Simulation summary

crystal	space group	system	theory	mean nearest-neighbour distance [Å]	film thickness measured between the outermost atomic centers [Å]	separation of the closest pair of atoms [Å]
tetragonal AlCuNb	I4mm	(110) face, 12.2 Å thick	r2SCAN meta-GGA	2.554	10.36	2.433
tetragonal Co3Fe4Ni2Pt	P4mm	(110) face, 4.0 Å thick	DFT (PBEsol)	2.339	2.155	2.304
tetragonal AuRu2Sc3	P4/mmm	(101) face, 12.3 Å thick	r2SCAN meta-GGA	2.680	10.91	2.515
tetragonal Ge2MoZr2	P4/mbm	(100) face, 6.8 Å thick	r2SCAN meta-GGA	2.677	5.627	2.633